DFT results

Bi2SnSe4 (R-3m, no. 166), Cl substituting for Se (Cl(Se)) / a hydrogen-like model (on r²SCAN+rVV10's band mass) (remark: a hydrogen-like estimate) / depth of the defect donor level from the conduction band edge (HSE06 hybrid functional) 0.00 eV / ionisation energy of the defect's deepest level with respect to the nearer band edge (HSE06) 0.00 eV
Mg3N2 (Ia-3), Bi on Mg's site / a hydrogen-like model (on r²SCAN's band mass) (remark: a hydrogen-like estimate) / depth of the defect donor level from the conduction band edge (HSE06 hybrid functional) 0.03 eV
Hg2SiS4 (I-4, no. 82), P substituting for S (P(S)) / the study of a defect in HSE06 (with r²SCAN+rVV10's lattice and size correction) / depth of the defect donor level from the conduction band edge (HSE06 hybrid functional) 1.20 eV / defect acceptor ionization energy EA − EV calculated with HSE06 1.07 eV / ionisation energy of the defect's deepest level with respect to the nearer band edge (HSE06) 1.07 eV
Li2TaNbO6 (R3, no. 146), interstitial O (O(i)) / the study of a defect in HSE06 (with r²SCAN's lattice and size correction) / depth of the defect donor level from the conduction band edge (HSE06 hybrid functional) 3.56 eV / defect acceptor ionization energy EA − EV calculated with HSE06 2.89 eV / ionisation energy of the defect's deepest level with respect to the nearer band edge (HSE06) 2.26 eV
Tm2TiO5 (Pnma, no. 62), Fe at an interstitial site (Fe(i)) / the study of a defect in HSE06 (with r²SCAN's lattice and size correction) (remark: 4f levels left out) / depth of the defect donor level from the conduction band edge (HSE06 hybrid functional) 1.01 eV / ionisation energy of the defect's deepest level with respect to the nearer band edge (HSE06) 2.33 eV
Bi4Te3S3 (R3m), Si on Bi's site / a hydrogen-like model (on r²SCAN+rVV10's band mass) (remark: a hydrogen-like estimate) / depth of the defect donor level from the conduction band edge (HSE06 hybrid functional) 0.00 eV / ionisation energy of the defect's deepest level with respect to the nearer band edge (HSE06) 0.00 eV
AgGaTeSe (I212121), interstitial Na / a hydrogen-like model (on r²SCAN+rVV10's band mass) (remark: a hydrogen-like estimate) / depth of the defect donor level from the conduction band edge (HSE06 hybrid functional) 0.01 eV / ionisation energy of the defect's deepest level with respect to the nearer band edge (HSE06) 0.01 eV
Cd4ZnTe5 (R3m, no. 160), P substituting for Te (P(Te)) / the study of a defect in HSE06 (in r²SCAN+rVV10's lattice) / depth of the defect donor level from the conduction band edge (HSE06 hybrid functional) 1.39 eV / defect acceptor ionization energy EA − EV calculated with HSE06 0.20 eV / ionisation energy of the defect's deepest level with respect to the nearer band edge (HSE06) 0.20 eV
YAl7N8 (Cm, no. 8), Sr substituting for Y (Sr(Y)) / the study of a defect in HSE06 (with r²SCAN's lattice and size correction) / depth of the defect donor level from the conduction band edge (HSE06 hybrid functional) 3.74 eV / defect acceptor ionization energy EA − EV calculated with HSE06 1.46 eV / ionisation energy of the defect's deepest level with respect to the nearer band edge (HSE06) 1.46 eV
Ag2MgGeSe4 (I-4, no. 82), Ni at an interstitial site (Ni(i)) / the study of a defect in HSE06 (with r²SCAN+rVV10's lattice and size correction) / depth of the defect donor level from the conduction band edge (HSE06 hybrid functional) 0.35 eV / ionisation energy of the defect's deepest level with respect to the nearer band edge (HSE06) 0.35 eV
2H-WSe2, S at an interstitial site (S(i)) / the study of a defect in HSE06 (with r²SCAN+rVV10's lattice and size correction) / depth of the defect donor level from the conduction band edge (HSE06 hybrid functional) 1.51 eV / ionisation energy of the defect's deepest level with respect to the nearer band edge (HSE06) 0.02 eV
Ga3AlP4 (P-43m, no. 215), Mn substituting for Al (Mn(Al)) / the study of a defect in HSE06 (with r²SCAN's lattice and size correction) / depth of the defect donor level from the conduction band edge (HSE06 hybrid functional) 2.19 eV / defect acceptor ionization energy EA − EV calculated with HSE06 0.47 eV / ionisation energy of the defect's deepest level with respect to the nearer band edge (HSE06) 0.47 eV